First-principles data

Within PET-OMat-S (machine-learned potential), Rb2TaCl6 in Fm-3m, cubic is found to have a formation enthalpy of -1.82 eV/atom. When Rb2TaCl6 (phase not stated) is measured, the formation enthalpy is -1669 kJ/mol (single crystal, 298 K).

Within revTPSS, Cd2AsI in P-6m2, hexagonal (remark: doubtful: it includes the strain energy of another functional's geometry) is found to have a formation enthalpy of -0.13 eV/atom.

Within BLYP, CuAlTe2 in P3m1, trigonal is found to have a formation enthalpy of -0.36 eV/atom.

Within PBE+U, double perovskite Sr2GdRuO6 is found to have a formation enthalpy of -2.84 eV/atom.

LuTaO4 in P21 was studied in LDA (remark: doubtful: it includes the strain energy of another functional's geometry), where its formation enthalpy equals -3.69 eV/atom.

Within PBE, ZrV in Cmmm, orthorhombic (remark: not the ground state) is found to have a formation enthalpy of 0.30 eV/atom.

Within r2SCAN+rVV10, AlB5N4P2 in P3m1, trigonal is found to have a formation enthalpy of -0.13 eV/atom.

Within PBE, PdMoS4 in Imma (remark: doubtful: it includes the strain energy of another functional's geometry) is found to have a formation enthalpy of -0.28 eV/atom.

BaY2CoO5 in Immm, orthorhombic was studied in PBEsol, where its formation enthalpy equals -2.80 eV/atom.

CoPt3Ni2 in C2/m, monoclinic was studied in PBEsol, where its formation enthalpy equals -0.04 eV/atom.

Within r²SCAN, SnGe in P63/mmc is found to have a formation enthalpy of 0.31 eV/atom.

TiGaP in P-62m, hexagonal was studied in LDA (remark: doubtful: it includes the strain energy of another functional's geometry), where its formation enthalpy equals -0.54 eV/atom.

Within PBE, WVS2Se2 in P3m1, trigonal (remark: doubtful: it includes the strain energy of another functional's geometry) is found to have a formation enthalpy of -0.75 eV/atom.

Within MACE-MPA-0 (machine-learned potential), LiInIr4O8 in F-43m, cubic is found to have a formation enthalpy of -0.92 eV/atom.

TaNb2P3 in I4/mmm, tetragonal was studied in PBE, where its formation enthalpy equals -0.57 eV/atom.

Within PET-OMat-S (machine-learned potential), PtAg4 in Im-3m is found to have a formation enthalpy of 0.38 eV/atom.